First-principles data

Compound	Space group	Functional	Bulk modulus [GPa]
Hf5Sc	P-62m, hexagonal	r2SCAN	100